bare Ta(110), surface Ta atom (bonded to 10 Ta, and to Cl of the adsorbate; level with the adsorbate-free surface's top heavy atom; one of 6 alike) beside intact adsorbed HfCl4, coverage 0.81 per nm² | r2SCAN+rVV10 (remark: partly dissociated, with a bond stretched by over 18%) | shortest bond length Ta-Ta 2.79 Å | longest bond length Ta-Ta 3.37 Å | bond length Ta-Cl (to the adsorbate) 2.69 Å